Formula; System; Functional; Remark; Result
a-TiO₂ with a surface OH coverage of 4.1 per nm²; "reaction O-H* + MoO2Cl2 → O-MoO2Cl* + HCl at a full inhibitor layer of acetylacetone (enol) (bound by Hacac + OH* → C5H7O2* + H2O; 2.0 per nm²), less one molecule per cell,, 1.46 nm² supercell"; rev-vdW-DF2//r2SCAN+rVV10; "not checked against measurements; one patch of a glass that a learned potential made"; reaction energy (from the separated reactants to the separated products) -0.23 eV
BHOC(CF₃)(CHC(CF₃)(O))* → hfac* + BH* on Ir(211); hfac: hexafluoroacetylacetonate; optB88-vdW//rev-vdW-DF2; not checked against measurements; reaction energy (each species adsorbed separately) -0.17 eV
dissociation step *CHCHCH → *C₂H₂ + *CH on the (110) facet of CoAl terminated by both Al and Co; -; r2SCAN+rVV10//rev-vdW-DF2; "not checked against measurements; the slab's lower magnetic state isn't used"; reaction energy (each species adsorbed separately) -1.02 eV
bare TiN(100); etch step HCl(g) → Cl (on 1 Ti) + H (on 1 N) (HCl splitting its H-Cl bond, starting over Ti and N), 1.16 nm² cell; r2SCAN+rVV10; not checked against measurements; reaction energy (from the separated reactants to the product) -1.43 eV
amorphous HfO2 with 6.7 OH per nm²; "reaction [C6H6N]* + HfCl4 → Cl* + [C6H6N]HfCl3 at a full inhibitor layer of aniline (bound by aniline + OH* → C6H6N* + H2O; 4.2 per nm²), 1.19 nm² cell"; r2SCAN+rVV10; "not checked against measurements; one patch of a glass that a learned potential made"; "reaction energy (from the separated reactants to the adsorbed products) -0.91 eV; reaction energy (from the separated reactants to the separated products) 0.02 eV"
the reaction SiBr2CH3* → CH3* + SiBr2* on Si-terminated tetragonal WSi2(112); -; RPBE//rev-vdW-DF2; not checked against measurements; reaction energy (each species adsorbed separately) -0.09 eV
reaction Ru(dmpd)* + O* → Ru(CH3C(CH)CHC(CH2)CH3)* + OH* on Ru(10-15); dmpd: 2,4-dimethylpentadienyl; RPBE//rev-vdW-DF2; this method puts whole depositions too far uphill; reaction energy (each species adsorbed separately) -0.05 eV
a-SiO₂ with a surface OH coverage of 4.1 per nm²; reaction O-H* + ZrCl4 → O-ZrCl3* + HCl, 1.45 nm² supercell; optB88-vdW//r2SCAN+rVV10; "not checked against measurements; one patch of a glass that a learned potential made; the slab has a lower form"; "reaction energy (from the separated reactants to the adsorbed products) -1.06 eV; reaction energy (from the separated reactants to the separated products) -0.58 eV; desorption energy of the gaseous product 0.49 eV"
the reaction CH3N(C)CH3* + O* → CH3N(C)CH2* + OH* on W(110); -; r2SCAN+rVV10//rev-vdW-DF2; not checked against measurements; reaction energy (each species adsorbed separately) 0.96 eV
otherwise hydrogen-covered (0001̄) face of 4H-SiC with bilayer steps; reaction F* + H* → HF(g) (recombinative desorption) at an atom of a step's edge and the lower terrace's nearest (Si-F and C-H), 2.62 nm² surface cell; RPBE//r2SCAN+rVV10; "not checked against measurements; a state with two lone dangling bonds may have a lower, spin-polarized form"; "reaction energy (to the separated products) 4.45 eV; reaction energy (to the adsorbed products, before desorption) 4.50 eV; desorption energy of the gaseous product -0.05 eV"
Al(CH₃)₂Cl* + TiBr₄* -> Al(CH₃)₂BrCl* + TiBr₃* on Al-terminated Al₃Ti (110); -; optB88-vdW//rev-vdW-DF2; "this method puts whole depositions too far uphill; an adsorbate has partly split; the program warned about an electronic state"; reaction energy (each species adsorbed separately) 0.00 eV
elementary step CH₃CO* + * → CH₃* + CO* on Mo(111); -; r2SCAN+rVV10//rev-vdW-DF2; not checked against measurements; reaction energy (each species adsorbed separately) -0.46 eV
CH₃CH(CH₃)OH* → CH₃C(CH₃)OH* + H* on Co(0001); -; optB88-vdW//rev-vdW-DF2; not checked against measurements; reaction energy (each species adsorbed separately) 0.32 eV
amorphous sp² network of BN; reaction B-N + HF → B-F + H-N of one molecule with one B-N bond, lowest among the bonds of this kind examined; rev-vdW-DF2 on r2SCAN+rVV10 geometries; "the same calculation in r2SCAN+rVV10 missed its lab check on reaction energies; the glass is a bond-switching model"; reaction energy (from the free gas and the empty glass, negative if favourable) -3.54 eV
surface reaction CHNCH_ads → HCN_ads + CH_ads on CoSi₂(111), Si termination; -; RPBE//rev-vdW-DF2; not checked against measurements; reaction energy (each species adsorbed separately) 0.55 eV
CH₃NHC* → CH₃NC* + H* on Rh(111); -; r2SCAN+rVV10//rev-vdW-DF2; "not checked against measurements; the slab's lower magnetic state isn't used"; reaction energy (each species adsorbed separately) 0.31 eV
the reaction AlH(CH2CHCH2)* → AlH* + CH2CHCH2* on Al/Ni-terminated NiAl(110); -; RPBE//rev-vdW-DF2; this method puts whole depositions too far uphill; reaction energy (each species adsorbed separately) 0.63 eV
the reaction SiFI* → SiI* + F* on Si-terminated Mo3Si(110); -; optB88-vdW//rev-vdW-DF2; not checked against measurements; reaction energy (each species adsorbed separately) 0.26 eV
SiH₃Cl_ads → SiH₂Cl_ads + H_ads step on the Ru/Si-terminated surface of CsCl-type RuSi(110); -; rev-vdW-DF2; not checked against measurements; reaction energy (each species adsorbed separately) -0.01 eV
bare Cu(111) slab; "reaction Ru(EtCp)2 → C14H17Ru* + H* (by C-H scission; Ru(EtCp)2 = bis(ethylcyclopentadienyl)ruthenium) at a full inhibitor layer of HCOOH (bound by HCOOH → CHO2* + ½ H2; 6.7 per nm²), less one molecule per cell,, 1.48 nm² supercell"; r2SCAN+rVV10; not checked against measurements; reaction energy (from the separated reactants to the adsorbed products) 0.40 eV
H-terminated Si(001)-(2×1) except at the reaction site; "reaction SiCl3* + H* → SiCl2* + HCl(g) (elimination from an adsorbed fragment; the group's Cl leaves with the other site's H, and its Si atom bonds to that site) at the two atoms of one dimer (Si-SiCl3 and Si-H), 2.36 nm² surface cell"; ωB97M-V//r2SCAN+rVV10 with a CCSD(T) cluster correction; not checked against measurements; "reaction energy (to the separated products) 2.48 eV; reaction energy (to the adsorbed products, before desorption) 2.26 eV; desorption energy of the gaseous product 0.22 eV"
C₂H₂* dissociation to 2 CH* on the Al/Rh termination of RhAl(110); -; RPBE//rev-vdW-DF2; not checked against measurements; reaction energy (each species adsorbed separately) 1.54 eV
IrH(PF₃)₃(ads) → Ir(PF₃)₃(ads) + H(ads) on IrAl(110) with mixed Al/Ir termination; -; optB88-vdW//rev-vdW-DF2; this method puts whole depositions too far uphill; reaction energy (each species adsorbed separately) -0.19 eV
β-Si3N4(0001) with 6.0 Si-H and 6.0 NH per nm²; reaction Si-H* + HfCl4 → Si-HfCl3* + HCl, 1.50 nm² cell; r2SCAN+rVV10; not checked against measurements; "reaction energy (from the separated reactants to the adsorbed products) 1.53 eV; reaction energy (from the separated reactants to the separated products) 1.73 eV; desorption energy of the gaseous product 0.20 eV"